Simulation summary

According to transition-state theory on ωB97M-V//r²SCAN+rVV10, tetrakis(ethylmethylamido)hafnium adsorbed on β-Si3N4(0001) with 6.0 OH and 6.0 NH per nm² (1.50 nm² cell) (remark: not checked against measurements; the slab has a lower form) has an Arrhenius desorption activation energy of the intact molecule at 250 °C of 1.03 eV, a 150 °C rate constant for desorption as the intact molecule, as log10(k/s⁻¹) of 8.0, a 250 °C rate constant for desorption as the intact molecule, as log10(k/s⁻¹) of 10.4, a 350 °C rate constant for desorption as the intact molecule, as log10(k/s⁻¹) of 11.9 and a 450 °C rate constant for desorption as the intact molecule, as log10(k/s⁻¹) of 13.1.

At the HSE06 level, the scandium interstitial in diamond cubic Si (lowest-energy configuration for each charge state) shows a ΔV_rel (q = +3, EF = EV) of 17.9 Å³, a trace of the relaxation volume tensor for q = +3, EF at the CBM of 9.4 Å³, a sensitivity of the defect formation energy to biaxial tensile strain in the (001) plane, charge state +3, electron chemical potential at the VBM of -138 meV/% and a dE^f/dε under [110] uniaxial tension, charge state +3, EF = EV of -65 meV/%.

According to ωB97M-V//r²SCAN+rVV10, the reaction GaCl* + F* + HCl(g) → GaCl2* + HF(g) at a top Ga atom (originally bonded to 5 F) on a-GaF3 (lateral cell area of 1.39 nm²) (remark: not checked against measurements; a state may be metastable; one site of one small amorphous model) has a reaction energy of the ligand's uptake of -0.10 eV.

At the ωB97X-D3(BJ) level, gaseous Nb(OEt)2⁻ (triplet, anion of: diethoxoniobium) shows a zero-point vibrational energy of 3.797 eV.

At the r2SCAN level, As on Si's site next to Hf on Si's site in α-quartz SiO2 (P3221) (charge +1) (remark: such values missed their lab check) shows an initial-state chemical shift of the oxygen 1s binding energy for one atom 3.2 Å from the centre of the defect, referenced to the perfect lattice of 0.48 eV, an initial-state chemical shift of the silicon 2p binding energy for one atom 3.5 Å from the centre of the defect, referenced to the perfect lattice of 1.23 eV, an initial-state chemical shift of the silicon 2p binding energy for one atom 3.7 Å from the centre of the defect, referenced to the perfect lattice of 0.46 eV, an initial-state chemical shift of the silicon 2p binding energy for one atom 3.8 Å from the centre of the defect, referenced to the perfect lattice of 1.22 eV, a silicon 2p initial-state core-level shift (CLS) in binding energy with respect to the pristine crystal, for the one atom with the lower value among 2 inequivalent types 4.1 Å from the center of the defect of 0.42 eV and an initial-state Si 2p core-level shift (CLS, binding-energy scale) from pristine bulk for one atom in the shell 4.1 Å from the defect center, higher in value of the shell's 2 site classes of 1.09 eV.

At the r2SCAN level, an O atom (bonded to 3 In and 1 Ga at 1.91 to 2.29 Å) in amorphous In-Ga oxide (In:Ga = 3:1) (defect-free, quenched sample 2) (remark: such values missed their lab check; a learned potential made the glass) shows an electric quadrupole coupling constant C_Q of the O-17 nucleus of -2.44 MHz and a quadrupolar asymmetry of 0.55.

According to harmonic transition-state theory on r²SCAN+rVV10//rev-vdW-DF2, the dissociation of adsorbed CH3C(C)OH into adsorbed CH2C(C)OH and H on Rh(211) (remark: the same calculation in rev-vdW-DF2 missed its lab check on barriers; the slab's lower magnetic state isn't used) has a lg(k_fwd/s⁻¹) at 200 °C of 10.3, a lg(k_fwd/s⁻¹) at 300 °C of 10.7, a lg(k_fwd/s⁻¹) at 400 °C of 10.9 and a log10(k_rev/s⁻¹) at 300 °C, per site at unit coverages of 7.0.

According to ωB97M-V/SMD//B3LYP-D4 with no outer waters and a literature proton hydration energy, the aqueous half-reaction [CrF2(H2O)4]⁺ + e⁻ ⇌ [CrF2(H2O)3] + H2O (remark: this method missed its lab check; the method's mean absolute error on like measurements is 0.49 V) has a standard redox potential (vs. SHE) of -0.35 V.